DFT results

When Al6Ge5 [R-3c, #167] is calculated with r2SCAN+D3(BJ), the electron band mass is 0.21 m_e.